Simulation summary

Crystal; Symmetry; Case; Theory; Result; expt.
Sc6Cu2O; P21/c, no. 14; neutral hydrogen interstitial (H(i)), relative to the pure elements, supercell of 36 atoms; DFT-PBEsol; formation energy -0.73 eV; -
CaMg5La2; C2/m, no. 12; neutral antisite lanthanum on the calcium sublattice (La(Ca)), supercell of 32 atoms; optB88-vdW; DOS within ~0.4 eV of E_F 0.810 states/eV per atom; -
Hf6VBi2; P31m; Cd substituting for Bi, 1 in 6; DFT-PBEsol; substitution energy 0.78 eV; -
MoIr2; -; (001) surface slab, ~11 Å thick ({0001} of the parent hexagonal lattice); DFT-r2SCAN; work function 5.03 eV; -
VW2B2; P4/mbm; -; DFT (LDA); DOS within ~0.4 eV of E_F 0.471 states/eV per atom; -
3R-CuInO2; -; zirconium incorporated on the copper sublattice (Zr(Cu)), 1 out of 13; DFT-r2SCAN; "mean dopant–neighbour distance over the 2 closest atoms 2.057 angstrom; change in average atomic volume 1.362 %"; -
KNa2Sb(110) slab; Fm-3m, no. 225; thickness t = 10.9 Å; DFT-HSE06; calculated electronic band gap 0.99 eV; bulk KNa2Sb (Fm-3m): band gap 1.0 eV
HoB12(001) slab; Fm-3m, no. 225; thickness t = 7.4 Å; DFT-r2SCAN; net spin moment 0.28 μB per atom; -